First-principles data

At the r2SCAN level, LaY₃Au₂ (Pmc2₁) shows an Y–Au nearest-neighbor distance of 2.87 Å and a La–Au nearest-neighbor distance of 3.03 Å.

At the r2SCAN+rVV10 level, La₆P₂SBr₃ (C2/m) shows a La–P nearest-neighbor distance of 2.87 Å, a La–S nearest-neighbor distance of 2.87 Å and a La–Br nearest-neighbor distance of 3.21 Å.

At the r2SCAN+U+rVV10 level, ordered CuI₀.₅Cl₁.₅ (Pm) shows a Cu–Cl nearest-neighbor distance of 2.29 Å and a Cu–I nearest-neighbor distance of 2.59 Å.

According to r2SCAN, Sr₈Mg₂Ga (C2/m) has a Sr–Ga nearest-neighbor distance of 3.32 Å and a Sr–Mg nearest-neighbor distance of 3.54 Å.

According to r2SCAN, Cu₃PO₄ (I4̄2m) has a P–O nearest-neighbor distance of 1.55 Å and a Cu–O nearest-neighbor distance of 2.10 Å.

At the r2SCAN level, Chevrel-phase MgMo₃Se₄ (P1̄) shows a Mg–Se nearest-neighbor distance of 2.54 Å, a Mo–Se nearest-neighbor distance of 2.56 Å and a smallest molybdenum–molybdenum separation d_min of 2.59 Å.

According to r2SCAN+rVV10, AuRhTe₄ (C2/m) has a Rh–Te nearest-neighbor distance of 2.63 Å and an Au–Te nearest-neighbor distance of 2.70 Å.

According to r2SCAN, CdCr4Se8 (F-43m) has a Cr–Se nearest-neighbor distance of 2.50 Å and a Cd–Se nearest-neighbor distance of 2.55 Å.